- ZnCd3Te2Se2 (Cmm2): PBE0@PBE calculated smallest direct gap 1.919 eV
- HgCd5Se6 (P-3m1): GGA-PBEsol density 7.603 g/cm³, mean distance to the nearest neighbour 2.819 Å, lattice constant a 3.988 Å, lattice constant c 19.60 Å, mean distance from the Se site to its 6 nearest neighbours 2.823 Å
- LiSi2 (P-3m1): GGA-PBEsol density of states within about 0.2 eV of the Fermi level 0.387 states/eV per atom, mean Fermi velocity 5.617 10⁵ m/s
- Hg2MgSeTe2 (P3m1), applied [0001]–[11-20] shear of +2.25%: LDA (remark: doubtful: the cell may not be fully relaxed) energy relative to the unstrained cell 0.696 meV/atom